Simulation summary

Formula  Case  Functional  Remark  Quadrupole coupling C_Q of ¹⁷O [MHz]  Field-gradient asymmetry η
amorphous InGaZnO₄  O atom (bonded to 2 In and 2 Zn; 3.91 Å from the defect) at an O vacancy (charge 0; the missing O was bonded to 2 In and 1 Ga; nearest metals In at 1.9 Å, In at 1.9 Å, Ga at 3.0 Å, In at 3.1 Å and Ga at 3.5 Å)  r²SCAN  such values missed their lab check; a learned potential made the glass  2.06  0.21